First-principles data

Formula	Symmetry	System	Theory	Remark	Ionisation energy by G0W0 at the most stable face [eV]	Electron affinity by G0W0 [eV]
RbHCl2	No. 140	(112) surface	band alignment in G0W0 (on r2SCAN's bands)	about 0.4 eV more on a face of like energy	9.05	0.36